We ran DFT (r2SCAN) on Sr2AgAu2 [P4/mbm] (remark: elastically unstable) and found that its elastic stiffness constant C11 is 36.6 GPa, its elastic stiffness constant C12 is 58.4 GPa, its elastic stiffness constant C13 is 36.9 GPa, its elastic stiffness constant C33 is 74.0 GPa, its elastic stiffness constant C44 is 25.6 GPa and its elastic stiffness constant C66 is 20.7 GPa.